Simulation summary

We ran r2SCAN on Ga4Au3IrY2 (space group No. 115) and found that its gallium 4s occupation number per atom is 1.2, its occupied Ga 4s band centre relative to EF is -7.06 eV, its gallium 4p occupation number per atom is 2.4 and its occupied Ga 4p band centre relative to EF is -3.57 eV.